DFT results

crystal  symmetry  functional  result  expt.
TiMo2C3  P63/mmc  r²SCAN  density ρ 7.51 g cm⁻³; cohesive energy (E_coh) 6.95 eV per atom; total DOS at the Fermi energy 0.19 per eV per atom  -
Cl6 Cs1 Ta1  F-43m, no. 216  r²SCAN  formation energy -1.85 eV per atom  Cl6 Cs1 Ta1 (phase not stated): formation enthalpy -1410 kJ/mol (single crystal, 298 K)